DFT results

Crystal; System; Theory; Remark; Core-level C 1s binding-energy shift (relative to C bonded to 4 H in gaseous CH4, after adding the adsorbate-free surface's work function) [eV]; Initial-state part of the C 1s shift (relative to C bonded to 4 H in gaseous CH4, after adding the adsorbate-free surface's work function) [eV]; Final-state (screening) part of the C 1s shift (relative to C bonded to 4 H in gaseous CH4, after adding the adsorbate-free surface's work function) [eV]
bare TiN(100); "C atom (in C5H5; bonded to H and 2 C; C-C 1.41 Å) of reacted NiCp2 (split into C5H5Ni (on N) and C5H5 (on Ti)), coverage 0.86 per nm²"; r2SCAN ΔSCF on r2SCAN+rVV10 geometries; "not checked against measurements; other products may be lower"; -3.89; -0.16; -3.73